Computed values

Formula	Space group	Method	Result
BaSc₂Sn₂O	P4/mmm	r²SCAN	quadrupole coupling size (Sc) 6.39 MHz; highest NQR line (Sc) 1.24 MHz; field gradient Vzz (Sn) 21.4 ×10²¹ V/m²; field gradient's asymmetry (Sn) 0.00; field gradient Vzz (O) -1.69 ×10²¹ V/m²; field gradient's asymmetry (O) 0.00
Dy₃GaO₆	Cmc2₁	r²SCAN	electron effective mass 0.46 m_e